Simulation summary

[r2SCAN-D4//ωB97X-D3(BJ)] gas-phase dissociative electron attachment e⁻ + TiCl4(SMe2) → TiCl3(SMe2)⁻ + Cl (remark: not checked against measurements): 0 K thermochemical threshold energy = 2.15 eV